With HSE06 hybrid DFT, we obtain for marcasite LiO2 (space group Pnnm) a calculated Eg (direct) of 2.38 eV.